| Compound | Space group | Functional | Computed smallest direct bandgap minus fundamental bandgap of an isolated layer [eV] | Ionisation energy of a free-standing layer [eV] | Vacuum-level shift from one side of a freestanding layer to the other [eV] | Computed Eg(monolayer) − Eg(bulk) [eV] | net magnetic moment per unit area of a freestanding monolayer [μB per nm²] |
|---|---|---|---|---|---|---|---|
| orthorhombic PdSe2 | Pbca | r2SCAN+rVV10 | 0.09 | 5.61 | 0.00 | 1.61 | 0 |
| InBiPbTe4 | P3m1 | r2SCAN+rVV10 | 0.29 | 5.28 | 0.82 | -0.07 | 0 |
| AsP | Cmc21 | r2SCAN+rVV10 | 0.00 | 5.03 | 0.00 | 0.88 | 0 |
| Ge2N2ICl | Pc | rev-vdW-DF2 | 0.00 | 6.56 | 0.00 | 0.38 | 0 |
| BiSbSi2Se6 | R3 | rev-vdW-DF2 | 0.30 | 5.75 | 0.00 | 0.83 | 0 |
| SiBO3Cl | P-1 | r²SCAN | 0.00 | 8.33 | 0.53 | 0.40 | 0 |
| W3Te2S4 | Cm | r2SCAN+D4 | 0.09 | 5.38 | 1.19 | 0.70 | 0 |
| SbSiTe3 | R-3 | r2SCAN+rVV10 | 0.24 | 5.12 | 0.00 | 0.61 | 0 |
| Mg(HF2)2 | P4/nbm | r2SCAN+rVV10 | 0.06 | 10.16 | 0.00 | 0.44 | 0 |
| PtTe2 | P63/mmc | r2SCAN+rVV10 | 0.55 | 4.91 | 0.00 | 0.61 | 0 |
| Re3Te2S2Cl | P-1 | r2SCAN+rVV10 | 0.14 | 6.54 | 0.00 | 0.20 | 0 |
| Zn2P2S6 | P-1 | r2SCAN+rVV10 | 0.14 | 6.70 | 0.00 | 0.38 | 0 |